Calculated properties

triclinic Au4S4I3Br in P1, No. 1
functional: rVV10
remark: doubtful: it relaxed to a cell whose proportions differ from the given one's by over 8%
bulk modulus: 26 GPa

trigonal Hf3TaAl2C2 in P3m1, No. 156
functional: PBEsol
bulk modulus: 159 GPa

orthorhombic LaGeNO2 in Imma, No. 74
functional: MACE-MPA-0 (machine-learned potential)
bulk modulus: 158 GPa

TiW3 in Fm-3m
functional: r2SCAN
bulk modulus: 262 GPa